## Ag4NaBr5 (I4/mmm), (001) biaxial strain, ε = +1.6%
GFN1-xTB (tight binding) results
elastic strain energy: 2.916 meV/atom
avg. in-plane stress (+ = tension): 1.119 GPa

## ZnS (P3m1), +2% biaxial strain in the (11-20) plane, other dimensions held
MACE-MPA-0 (machine-learned potential) results
elastic strain energy: 7.909 meV/atom
avg. in-plane stress (+ = tension): 2.997 GPa

## titanium triselenide (P21/m), [010]–[100] shear strain: +2.4%
r²SCAN+D3(BJ) results
elastic strain energy: 1.045 meV/atom
τ_shear: 0.636 GPa

## Sr2CN2F2 (P-3m1), -0.5% uniaxial strain along [1-100]
optB88-vdW results
elastic strain energy: 0.091 meV/atom
uniaxial stress (tension positive): -0.355 GPa

## Al3Ag4 (Immm), (001) biaxial strain, ε = -1%
PET-MAD-S 1.6 (machine-learned potential) results
elastic strain energy: 1.105 meV/atom
avg. in-plane stress (+ = tension): -1.034 GPa

## γ-germanium nitride, under uniaxial strain of +2% in the [001] direction
PET-OMAD-S (machine-learned potential) results
elastic strain energy: 3.357 meV/atom
uniaxial stress (tension positive): 5.412 GPa

## Ga3Sr3Ge2SbO14 (P321), biaxially strained by +3% in the (0001) plane, cell otherwise fixed
SevenNet-l3i5 (machine-learned potential) results
elastic strain energy: 14.84 meV/atom
avg. in-plane stress (+ = tension): 5.316 GPa

## Ge2Si (P-3m1), (0001) biaxial strain, ε = +1.5%
MS2 results
elastic strain energy: 5.794 meV/atom
avg. in-plane stress (+ = tension): 2.866 GPa

## Al4P3As (P-4m2), +2% biaxial strain in the (001) plane, other dimensions held
rSCAN results
elastic strain energy: 9.855 meV/atom
avg. in-plane stress (+ = tension): 3.636 GPa

## FrNa2AsS4 (I-42m), +2.25% biaxial strain in the (100) plane, other dimensions held
SCAN results
elastic strain energy: 4.229 meV/atom
avg. in-plane stress (+ = tension): 1.016 GPa

## B1 strontium selenide, (001) biaxial strain, ε = -2.4%
PBEsol results
elastic strain energy: 14.14 meV/atom
avg. in-plane stress (+ = tension): -3.321 GPa

## SnCd2GeP4 (I-4), (100) biaxial strain, ε = +2.4%
OFR2 results
elastic strain energy: 7.610 meV/atom
avg. in-plane stress (+ = tension): 2.088 GPa

## Cs2PtCl2Br2 (Pmm2), -3% biaxial strain in the (001) plane
PET-OMAD-S (machine-learned potential) results
elastic strain energy: 5.175 meV/atom
avg. in-plane stress (+ = tension): -0.761 GPa

## AlLaTe2 (Pm), under uniaxial strain of -1.2% in the [001] direction
LDA results
elastic strain energy: 1.341 meV/atom
uniaxial stress (tension positive): -1.291 GPa

## GaAlAs2 (P3m1), +0.5% biaxial strain in the (0001) plane
PBEsol results
elastic strain energy: 0.516 meV/atom
avg. in-plane stress (+ = tension): 0.801 GPa

## GaCuMg4 (I422), (100) biaxial strain, ε = -1.5%
PET-MAD-S 1.6 (machine-learned potential) results
elastic strain energy: 2.212 meV/atom
avg. in-plane stress (+ = tension): -1.302 GPa

## GaRhS (Pmn21), under uniaxial strain of +2% in the [010] direction
PBEsol results
elastic strain energy: 3.458 meV/atom
uniaxial stress (tension positive): 3.542 GPa

## TaNbCo2Si2 (P-4m2), -1.5% biaxial strain in the (001) plane
r2SCAN results
elastic strain energy: 8.750 meV/atom
avg. in-plane stress (+ = tension): -6.524 GPa

## Ba2HfSe4 (I4/mmm), +1.5% biaxial strain in the (001) plane, other dimensions held
PBEsol+D3(BJ) results
elastic strain energy: 5.823 meV/atom
avg. in-plane stress (+ = tension): 2.033 GPa

## cadmium cyanamide (R-3m), (11-20) biaxial strain, ε = +3%
r2SCAN results
elastic strain energy: 13.76 meV/atom
avg. in-plane stress (+ = tension): 5.616 GPa

## ZnCs2F5 (P4/mmm), (001) biaxial strain, ε = +1%
r2SCAN results
elastic strain energy: 0.455 meV/atom
avg. in-plane stress (+ = tension): 0.296 GPa

## α-NaFeO2-type HfSrN2 (R-3m), (0001) biaxial strain, ε = -2%
r2SCAN results
elastic strain energy: 15.24 meV/atom
avg. in-plane stress (+ = tension): -8.665 GPa

## AlPS3Se (P1), (001) biaxial strain, ε = +0.8%
PET-OMat-S+D3(BJ) (machine-learned potential) results
elastic strain energy: 0.138 meV/atom
avg. in-plane stress (+ = tension): 0.103 GPa

## FeV2NbTi2 (C2/m), (100) biaxial strain, ε = -3%
PET-OMat-S (machine-learned potential) results
elastic strain energy: 19.85 meV/atom
avg. in-plane stress (+ = tension): -7.222 GPa